formula  space group  case  theory  remark  result
monoclinic tungsten trioxide  #14  O interstitial  HSE06  further charges may be stable  transition level ε(2+/0) measured from the VBM 1.69 eV; transition level ε(2+/0) measured down from the CBM 1.22 eV; transition level ε(0/2-) measured from the VBM 2.67 eV; transition level ε(0/2-) measured down from the CBM 0.23 eV
calcium chromate (CaCrO4)  #141  La incorporated on the Ca sublattice, at the defect's most favorable μ limit  r²SCAN with HSE06 band edges  further charges may be stable; Its formation energy is below zero at every Fermi level, so either the crystal takes up this defect in bulk, or a competing phase that would limit it isn't listed  E_form at the VBM (q = +1) -2.88 eV; E_form at the VBM (q = 0) -0.25 eV
β-silicon nitride  #176  missing Si atom adjacent to P incorporated on the Si sublattice  HSE06  P_Si–v_Si can rearrange into a lower defect; v_Si(-4) may not be converged; v_Si can rearrange into a lower defect  pair binding energy for P_Si^1+ + v_Si^4- → (P_Si-v_Si)^3- (energy released on pairing) 2.90 eV
FeCoP  #62  (0 0 1) slab, outermost layer Fe, subsurface P  r2SCAN  -  surface energy per unit area 1.98 J/m2
Cu2ZnGeTeS3  Cm  (20-1) surface, ending in Cu2TeS over Zn, from the bulk band edges  r2SCAN  -  electron affinity (EA) 4.75 eV
Sr3SnS4  #139  (1 0 0) slab, outermost layer Sr3SnS4, subsurface Sr3SnS4  r²SCAN+rVV10  -  scalar surface stress ½ Tr f (positive if tensile) 0.7 N/m
La2PtAl6Si4  R-3m  (10-11) surface, ending in La over Al  r2SCAN  -  surface energy per unit area 1.23 J/m2
Sm2O2(CN2)  #164  missing O atom  r²SCAN with HSE06 band edges  further charges may be stable; 4f levels left out  transition level ε(1-/2-) measured from the VBM 4.79 eV; transition level ε(1-/2-) measured down from the CBM 0.26 eV
RbZnBe3F9  #188  Al incorporated on the Zn sublattice, at the defect's most favorable μ limit  r²SCAN with HSE06 band edges  further charges may be stable  E_form at the VBM (q = +1) -5.17 eV
Mo0.639W0.361Se2  #194  random alloy  r²SCAN+rVV10  -  ΔH_f -0.70 eV/atom
CdZn4Se5  #119  (0 0 1) slab, outermost layer a half-occupied layer of Zn, subsurface Se and Cd, from the bulk band edges  r2SCAN  -  electron affinity (EA) 3.97 eV
Cd3ZnO4  #31  (1 0 0) slab, outermost layer O, subsurface 2 Cd, from the bulk band edges  r2SCAN  -  IP 5.67 eV
CZTS (Cu2ZnSnS4)  #82  Pm incorporated on the Cu sublattice, 2c site at fractional coordinates (0, 0.5, 0.25), growth optimized for forming this defect  r²SCAN with HSE06 band edges  further charges may be stable  E_form at the VBM (q = +2) 1.33 eV; E_form at the VBM (q = 0) 3.29 eV; E_form at the VBM (q = -1) 5.06 eV; E_form at the VBM (q = -2) 6.52 eV
pucherite (bismuth vanadate)  -  F incorporated on the O sublattice, position 8d, fractional coordinates 0.15, 0.31, 0.04, growth limit with the lowest E_form for this defect  r²SCAN with HSE06 band edges  -  E_form (E_F at midgap) -0.34 eV
Sc0.7Ti2.3InN  #221  random alloy  r2SCAN  -  ΔH_f -1.02 eV/atom
Tm2Mo2C3  #12  (2 0 -1) slab, outermost layer a half-occupied layer of C, subsurface Tm  r2SCAN  -  surface energy per unit area 2.28 J/m2
hexagonal BaAl2O4  P63  interstitial Al  r²SCAN with HSE06 band edges  further charges may be stable  transition level ε(3+/1+) measured from the VBM 4.34 eV; transition level ε(3+/1+) measured down from the CBM 1.46 eV; transition level ε(1+/0) measured from the VBM 4.95 eV; transition level ε(1+/0) measured down from the CBM 0.85 eV
Cd4TeSeS2  I-42m  Se vacancy  r²SCAN+rVV10 with HSE06 band edges  further charges may be stable  transition level ε(2+/0) measured from the VBM 0.83 eV; transition level ε(2+/0) measured down from the CBM 0.76 eV
chalcopyrite InGaP2  -  interstitial H atom, at the defect's most favorable μ limit  r²SCAN with HSE06 band edges  -  E_form (E_F at midgap) 1.91 eV
C17H17NO4Zn  #5  -  HSE06  -  calculated E_g (monolayer) 5.27 eV
m-hafnium oxide  -  Zr incorporated on the Hf sublattice adjacent to La incorporated on the Hf sublattice  HSE06  the host may rearrange around La_Hf(+1)  pair binding energy for La_Hf^1+ + Zr_Hf^0 → (La_Hf-Zr_Hf)^1+ (energy released on pairing) -0.02 eV
B20 PdAl  -  (1 1 1) slab, outermost layer a half-occupied layer of Al, subsurface 3 Pd  r2SCAN  -  vacuum work function 4.64 eV
BiGaTeO6  #149  (11-20) slab, outermost layer 2 O, subsurface O  r2SCAN  -  surface relaxation Δz of the outer O atoms (relative to the slab center, outward positive) -0.02 angstrom
MgPt7Ge2  #139  (1 0 1) slab, outermost layer a half-occupied layer of Mg, subsurface Pt  r2SCAN  -  surface relaxation Δz of the outer Mg atoms (relative to the slab center, outward positive) -0.25 angstrom